Simulation summary

TiTa2Mo5 (I4/mmm), neutral Ti antisite on the Mo site (Ti_Mo) (next to 8 Mo), 32 atoms per supercell by hybrid DFT (HSE06) -> density of electronic states g(E) within roughly 0.4 eV on either side of the Fermi level 0.783 states/eV per atom